DFT results

| Compound | Space group | Functional | Index of refraction at 589 nm for light polarized perpendicular to the c-axis | Refractive index n in the crystallographic c direction at λ = 589 nm |
|---|---|---|---|---|
| Sc4In2O9 | P-3c1 | r2SCAN shifted to the HSE06 gap | 2.06 | 2.00 |